paratellurite (TeO2), Er on the Te site, μ_i = μ_i(pure element) for every species by hybrid DFT (HSE06) (remark: the guest's 4f shell is frozen; not checked against measurements) → E_form (EF at midgap) -6.81 eV, q minimizing the formation energy E_f(q) at EF = Eg/2 above the VBM -1 e, energy of formation for net charge +3 with the electron chemical potential at the VBM -7.76 eV, energy of formation for net charge +2 with the electron chemical potential at the VBM -7.54 eV, energy of formation for net charge +1 with the electron chemical potential at the VBM -6.61 eV, energy of formation for net charge -1 with the electron chemical potential at the VBM -4.72 eV
hydroxylated monoclinic HfO₂(1̄11), with 2.3 terminal OH and 2.3 bridging OH per nm², reaction O-H* + O-InMe2* → (O)2InMe* + CH4 (later ligand exchange; following O-H* + InMe3 → O-InMe2* + CH4; the grafted In is bonded to one O and one OH of the surface), 1.31 nm² cell by r²SCAN+rVV10 → theoretical energy gap of the unreacted thin slab including surface states 4.55 eV, theoretical energy gap of the thin slab including surface states at the reaction's saddle point 4.06 eV, theoretical HOMO–LUMO gap of the thin slab after reaction (including surface states, any gaseous by-product removed) 4.22 eV